Computed values

1. monoclinic ZrO2 (space group P21/c), Cl on O's site next to interstitial H, charge +1, spin 1/2, on the O site with 3 Zr at a mean 2.09 Å, about C1 symmetry, nucleus: Zr with 7 O at 2.05 to 2.29 Å, 3.17 Å from the atom with the most spin: DFT-HSE06 (remark: hardly checked against measurements for such a metal; this charge is never the stable one; much of the isotropic part may be the PAW potential's error; the isotropic part is numerically unsure by about 3 MHz; the orbital term is left out, and may be large; the isotropic part lacks core polarization) isotropic ⁹¹Zr hyperfine coupling a 22.9 MHz